Crystal	Symmetry	Case	Theory	Remark	Formation enthalpy [eV atom⁻¹]
CoTa4W5	P4/mmm, tetragonal	-	r2SCAN+rVV10	-	0.00
B4InP5	R3m, rhombohedral	-	PET-MAD-S 1.6 (machine-learned potential)	-	-0.25
BaNb4O6	P4/mmm, tetragonal	-	r2SCAN meta-GGA	-	-2.72
Al5As3Ga3Sb5	R3m, rhombohedral	-	vdW-DF2	-	-0.35
LiO3Ru	P21/m, monoclinic	-	DFT (PBEsol)	-	-1.29
Ga5InP6	Pmm2, orthorhombic	-	DFT-LDA	doubtful: it includes the strain energy of another functional's geometry	-0.35
PdSiTe	Pca21, orthorhombic	-	PET-MAD-S 1.6 (machine-learned potential)	-	-0.28
AlSiTe3	C2/m	-	r2SCAN meta-GGA	doubtful: it includes the strain energy of another functional's geometry	-0.33
CrO6RhTl	P312, trigonal	-	SOGGA	-	-1.11
Ni4ReY	F-43m, cubic	-	r2SCAN meta-GGA	-	-0.01
Ga2Ge3Hf5	R-3m, rhombohedral	-	DFT (PBEsol)	-	-0.44
CdCoRhTi	F-43m, cubic	-	PET-OMat-S (machine-learned potential)	-	-0.26
GeOs2PY	I4mm, tetragonal	-	HSE06 hybrid DFT	-	-0.77
Cu2GeMnS2Te2	C2, monoclinic	-	SevenNet-l3i5 (machine-learned potential)	-	-0.25
Al5HfMn2	I4/mmm, tetragonal	-	r2SCAN meta-GGA	-	-0.39
Ta6MoW4Ru	Imm2	-	MACE-MPA-0 (machine-learned potential)	-	-0.19
CsF3Ni	Pm-3m, cubic	-	r2SCAN meta-GGA	not the ground state	-2.52
GdO4Y	Cm, monoclinic	-	MACE-MPA-0 (machine-learned potential)	-	-3.09
Co8Ni	I4/mmm, tetragonal	-	TM	doubtful: it includes the strain energy of another functional's geometry	0.01
Sn2Ti5Zn	I4/mmm, tetragonal	-	r2SCAN meta-GGA	-	-0.15
MoSSe7W3	Cm, monoclinic	-	r2SCAN+D3(BJ)	-	-0.69
AlGaS3	Pmm2	-	DFT (PBEsol)	-	-0.86
InSSbTe2	Imm2, orthorhombic	-	DFT (PBEsol)	-	-0.12
Ge5Pd2SiSr2	Amm2, orthorhombic	-	rMS-RPBEl	doubtful: it includes the strain energy of another functional's geometry	-0.57
HgMg2MnTe4	P3m1, trigonal	-	DFT (PBEsol)	not the ground state	-0.41
Mg5Se3Te4Zn2	R3m, rhombohedral	-	vdW-DF	doubtful: it includes the strain energy of another functional's geometry	-0.97
LaHfSbO6	P312	-	DFT (PBEsol)	-	-2.84
CsIrO4Rb2	I-4m2, tetragonal	-	SCAN+rVV10	doubtful: it includes the strain energy of another functional's geometry	-1.40
Al5Ta	R32, rhombohedral	-	r2SCAN meta-GGA	-	-0.21
Fr2NaLiS2	P-4m2	-	DFT (PBEsol)	-	-1.08
SnSeS	P3m1	-	r2SCAN+D3(BJ)	-	-0.50
Al3In4Sb7	R3m, rhombohedral	R3m order with 43% unlike pairs	DFT (PBEsol)	-	-0.08